DFT results

Q: What does DFT (PBEsol) give for NbSiB in Cmcm?
A: The shear modulus is 189 GPa and the Young's modulus is 447 GPa.

Q: What does r2SCAN meta-GGA give for rubidium molybdate in Fd$\bar{3}$m?
A: The shear modulus is 19 GPa and the Young's modulus is 50 GPa.

Q: What does r2SCAN meta-GGA give for Ti$_{12}$Ir$_2$PtSi in Fm$\bar{3}$?
A: The shear modulus is 52 GPa and the Young's modulus is 140 GPa.